First-principles data

low-cristobalite SiO$_2$(101) carrying 4.9 surface-bound NH$_2$ species per nm², reaction N-H* + Hf(MeCp)2Me(OMe) → N-Hf(MeCp)2(OMe)* + CH4 (Hf(MeCp)2Me(OMe) = methoxo(methyl)bis(methylcyclopentadienyl)hafnium), 1.63 nm² periodic slab model by r2SCAN+rVV10 (remark: not checked against measurements; the slab has a lower form; the surface is metastable, as it has a lower form) => reaction energy (from the separated reactants to the adsorbed products) -1.83 eV, reaction energy (from the separated reactants to the separated products) -1.59 eV, desorption energy of the gaseous product 0.24 eV
amorphous HfO2 with 6.7 OH per nm², reaction O-H* + HfCl4 → O-HfCl3* + HCl at a full inhibitor layer of imidazole (bound by imidazole + OH* → C3H3N2* + H2O; 3.3 per nm²), 1.19 nm² cell by optB88-vdW//r2SCAN+rVV10 (remark: not checked against measurements; one patch of a glass that a learned potential made) => reaction energy (from the separated reactants to the adsorbed products) -1.15 eV
bare ruthenium(0001), reaction Ru(tmm)(CO)3 → C7H5O3Ru* + H* (by C-H scission; Ru(tmm)(CO)3 = tricarbonyl(trimethylenemethane)ruthenium) at a full inhibitor layer of (tert-butyl)(dimethylamino)dimethylsilane (bound by SiMe2(tBu)(NMe2) → SiC8H20N* + ½ H2; 1.9 per nm²), 1.57 nm² periodic slab model by optB88-vdW//r2SCAN+rVV10 (remark: not checked against measurements; the inhibitors move aside, over an unknown barrier) => reaction energy (from the separated reactants to the adsorbed products) 0.05 eV
NH$_2$/H-terminated Si(100)-(2×1) (one of each per dimer, all NH$_2$ on the same side of the dimer row), reaction N-H* + Ru(tmm)(CO)3 → N-Ru(CO)3(tmm·H)* (Ru(tmm)(CO)3 = tricarbonyl(trimethylenemethane)ruthenium), 1.18 nm² periodic slab model by ωB97M-V//r2SCAN+rVV10 (remark: not checked against measurements) => reaction energy (from the separated reactants to the adsorbed products) -0.07 eV
bare TiN(100) slab, reaction Mo(cht)(CO)3 → C10H7MoO3* + H* (by C-H scission, on the surface's metal atoms; Mo(cht)(CO)3 = tricarbonyl(cycloheptatriene)molybdenum) at a full inhibitor layer of ethanol (bound by EtOH → C2H5O* + ½ H2; 6.7 per nm²), less one molecule per cell,, 1.78 nm² periodic slab model by rev-vdW-DF2//r2SCAN+rVV10 (remark: not checked against measurements; a product has no bond to the surface, and might desorb) => reaction energy (from the separated reactants to the adsorbed products) 1.06 eV
uncovered cubic TaN(100) in a distorted form, reaction Hacac → C5H8O2* (in which its C bonds to the surface's N; Hacac = acetylacetone (enol)), 1.54 nm² periodic slab model by optB88-vdW//r2SCAN+rVV10 (remark: not checked against measurements; a structure isn't fully relaxed; its electronic state is in doubt; the ideal slab's distortion is peculiar to this cell) => reaction energy (from the separated reactants to the adsorbed products) -2.06 eV
bare Cu(111), reaction Ru(PhEt)(Et-chd) → Ru(PhEt)* + Et-chd* (Ru(PhEt)(Et-chd) = (1-ethyl-1,4-cyclohexadiene)(ethylbenzene)ruthenium), 1.48 nm² cell by r2SCAN+rVV10 (remark: not checked against measurements) => reaction energy (from the separated reactants to the adsorbed products) -1.99 eV
bare tungsten(110), reaction MoCl5 → MoCl4* + Cl* at a full inhibitor layer of imidazole (bound by imidazole → C3H3N2* + ½ H2; 6.1 per nm²), 1.48 nm² periodic slab model by rev-vdW-DF2//r2SCAN+rVV10 (remark: not checked against measurements; other bonds change too; the inhibitors move aside, over an unknown barrier) => reaction energy (from the separated reactants to the adsorbed products) -2.02 eV
amorphous MoO$_3$ surface bearing 4.1 OH groups per square nanometer, a model of the native oxide on Mo metal, reaction O-H* + Ru(tmm)(CO)3 → O-Ru(CO)3(tmm·H)* (Ru(tmm)(CO)3 = tricarbonyl(trimethylenemethane)ruthenium) at a full inhibitor layer of ethanol (bound by EtOH + OH* → C2H5O* + H2O; 3.4 per nm²), 1.46 nm² periodic slab model by rev-vdW-DF2//r2SCAN+rVV10 (remark: not checked against measurements; one patch of a glass that a learned potential made) => reaction energy (from the separated reactants to the adsorbed products) -0.90 eV
amorphous Al$_2$O$_3$ (7.2 OH per nm²) after chemisorption of CoCp2 as O-Co(C$_5$H$_5$)* at O-H* sites with release of CpH, reaction Co(C5H5)* + H2 → CoH(C5H5)* + H* (with that H on an atom that held the fragment), 1.11 nm² periodic slab model by ωB97M-V//r2SCAN+rVV10 (remark: not checked against measurements; its electronic state is in doubt; one patch of a glass that a learned potential made; the precursor's own reaction is doubtful; the product is barely a minimum; the reference surface isn't in its lowest form; the slab has a lower form) => reaction energy (from the separated reactants to the adsorbed products) 0.35 eV
amorphous Si$_3$N$_4$, surface groups: 4.3 NH$_2$/nm² + 4.3 NH/nm², reaction N-H* + Y(MeCp)3 → N-Y(MeCp)2* + MeCpH (Y(MeCp)3 = tris(methylcyclopentadienyl)yttrium), 1.16 nm² periodic slab model by ωB97M-V//r2SCAN+rVV10 (remark: not checked against measurements; its edge-sharing tetrahedra may be unusually reactive; one patch of a glass that a learned potential made; the reference surface relaxed to a lower form; the slab has a lower form) => reaction energy (from the separated reactants to the adsorbed products) -0.91 eV, reaction energy (from the separated reactants to the separated products) -0.02 eV, reaction energy (from the separated reactants to the separated products, with the surface annealed) -0.15 eV, desorption energy of the gaseous product 0.89 eV
bare molybdenum(110), reaction InCp → C5H4In* + H* (by C-H scission; InCp = (cyclopentadienyl)indium) at a full inhibitor layer of butanethiol (bound by BuSH → C4H9S* + ½ H2; 5.9 per nm²), less one molecule per cell,, 1.54 nm² periodic slab model by rev-vdW-DF2//r2SCAN+rVV10 (remark: not checked against measurements) => reaction energy (from the separated reactants to the adsorbed products) -0.90 eV
model Ru native oxide: disordered RuO$_2$ overlayer on Ru(0001), 3.8 OH per nm², reaction O-H* + Mo(NMe2)4 → O-Mo(NMe2)3* + HNMe2 (Mo(NMe2)4 = tetrakis(dimethylamido)molybdenum), 1.57 nm² periodic slab model by RPBE//r2SCAN+rVV10 (remark: not checked against measurements; its electronic state is in doubt; one patch of a glass that a learned potential made) => reaction energy (from the separated reactants to the adsorbed products) -0.90 eV, reaction energy (from the separated reactants to the separated products) -1.59 eV, reaction energy (from the separated reactants to the separated products, with the surface annealed) -1.70 eV, desorption energy of the gaseous product -0.69 eV